Simulation summary

* Sc₃Pd₃In₂Sn (Amm2): r2SCAN average atomic basin volume of scandium from Bader analysis 11.7 Å³, average atomic basin volume of palladium from Bader analysis 23.6 Å³, average atomic basin volume of indium from Bader analysis 22.2 Å³, average atomic basin volume of tin from Bader analysis 23.4 Å³
* MoRu₃P₂ (Pmc2₁): r2SCAN molybdenum 4d occupation number per atom 5.3, DOS-weighted average of E − EF over occupied Mo 4d states -2.86 eV, ruthenium 4d occupation number per atom 7.2, DOS-weighted average of E − EF over occupied Ru 4d states -3.13 eV, phosphorus 3p occupation number per atom 3.3, DOS-weighted average of E − EF over occupied P 3p states -5.72 eV
* Cs₃AuSi₄ (Pmmn): r2SCAN cell volume per atom 35.5 Å3/atom
* monoclinic V₆C₅ (C2/m): r2SCAN reflectivity at 450 nm 47 %, reflectivity at 550 nm 52 %, reflectivity at 633 nm 56 %, reflectivity at 650 nm 56 %
* Yb₂Cr₂C₃ (C2/m): r2SCAN (remark: metallic, and in good metals electrons carry most of the heat) K/G 2.16, longitudinal wave speed cL 4.87 km s⁻¹, transverse sound velocity 2.61 km s⁻¹, Debye sound velocity vD 2.91 km s⁻¹, θ_Debye 366 K, κL,min 1.0 W/mK
* ScGa2 (I41/amd): r2SCAN CIELAB lightness 83, CIELAB a* -1, yellowness (b*) 3, C* value in CIELAB color space 3
* YAg₃ (Pm-3n): r2SCAN formation enthalpy -0.23 eV per atom
* Fe₇Ir (Im-3m): r2SCAN cell volume per atom 12.2 Å3/atom